First-principles data

We ran r²SCAN on HSE06 geometries on the complex formed by a substitutional Sn impurity and the vacancy in Si (charge +1, spin 1/2, about C2h symmetry, nucleus: Si with 3 Si at 2.35 to 2.39 Å and 1 Sn at 2.87 Å, with the most spin, mean of 2 alike) (remark: sensitive to the k-mesh) and found that its atomic spin population (Voronoi partitioning) is 0.185 electrons.